| formula | symmetry | case | theory | remark | result | observed |
|---|---|---|---|---|---|---|
| Au1 Cu4 Rh1 | #216 | neutral Au$_\text{Cu}$, 24-atom supercell, referenced to the pure elements | r²SCAN | doubtful | formation energy 0.65 eV | - |
| Al3 Cu2 Sr1 | #63 | neutral V$_\text{Sr}$, 24 atoms/cell | GGA-PBEsol | - | density of states within about 0.4 eV of the Fermi level 0.317 states/eV per atom | - |
| Ni1 Pt1 | #10 | - | PBEsol+DMFT | - | calculated band gap 0.00 eV | Pt0.5Ni0.5 (alloy, disordered fcc, Fm-3m): band gap = 0 eV (a metal, no gap) |
| B2 PdIn | - | - | BEEF-vdW | - | density of states within about 0.4 eV of the Fermi level 0.341 states/eV per atom | - |
| Mg1 Pt2 Ta1(110) surface | #123 | thickness t = 6.1 Å | GGA-PBEsol | - | work function 4.43 eV | - |
| CoCuAl4 | P3m1 | neutral Al vacancy (next to 12 Al), 24-atom cell | GGA-PBEsol | - | density of states within about 0.4 eV of the Fermi level 0.505 states/eV per atom; spin polarisation near the Fermi level -18.14 %; largest spin moment on one atom 0.688 μB | - |
| TaNi2Al | Fm-3m | (110) surface, 12.6 Å film | HSEsol+SOC | - | calculated band gap 0.00 eV | bulk TaNi2Al (Heusler, Fm-3m): band gap = 0 eV (a metal, no gap) |
| Ge3 Mo1 Si1 W1 | #8 | - | WC | - | density of states within about 0.2 eV of the Fermi level 0.200 states/eV per atom | - |
| Au | - | Na$_\text{Au}$, on 1 of 27 sublattice sites | AM05 | doubtful | density of states within about 0.4 eV of the Fermi level 0.290 states/eV per atom | - |
| Ag1 Ca2 Pd2(100) surface | #71 | thickness t = 4.5 Å | r²SCAN | - | calculated band gap 0.00 eV | - |
| Al12 V1(001) surface | #204 | thickness t = 3.8 Å | GGA-PBEsol | - | surface energy 1.31 J/m2 | - |
| Cs1 Te2 Ti1 | #15 | - | HSE | - | lattice constant a 8.423 Å; lattice constant b 13.84 Å; lattice constant c 6.425 Å; density 4.179 g/cm³; mean distance to the nearest neighbour 3.001 Å; β of the conventional cell 112.3 ° | - |
| MgBiS2Br | - | (100) film, about 13 Å thick (on the ordered crystal's own axes), with La for the outermost Bi | HSE | - | ionization energy 4.09 eV | - |
| Cu7 Pd5 | #12 | - | optPBE-vdW | - | density of states within about 0.4 eV of the Fermi level 0.489 states/eV per atom | - |
| Mo3 Nb2(110) surface | #123 | thickness t = 6.7 Å | HSE | - | work function 4.67 eV | - |
| Ca3Pd2In3Ge | P-62m | - | r2SCAN+D3(BJ)-ATM | - | volume 22.7 Å³/atom | - |